Computed values

GFN1-xTB (tight binding) gives trigonal ordered BiTe0.5Se0.5 (#156) (+1.5% (0001) biaxial strain) a volume of 28.8 Å³ per atom.